formula	case	functional	remark	bond length C-H [Å]	shortest bond length C-C [Å]	longest bond length C-C [Å]	bond length C-Fe [Å]	height above the adsorbate-free surface's top heavy atom [Å]
hydroxylated α-cristobalite SiO2(101) (single silanols, 4.9 OH/nm²)	C atom (in C5H5FeO3; bonded to H, 2 C and Fe; one of 3 alike) of the adsorbed product of the step O-Fe(C5H5)* + O3 → O-Fe(C5H5O3)* (earlier: FeCp2 binds at O-H and loses Cp as CpH), surface coverage 0.61 nm⁻²	r²SCAN+rVV10	the product may have lower forms	1.08	1.42	1.51	2.04	2.0